Simulation summary

crystal; space group; theory; remark; maximum zone-center phonon frequency (no LO-TO splitting) [cm^-1]
LaBi2O4Br; No. 123; PBEsol; without LO-TO splitting; 499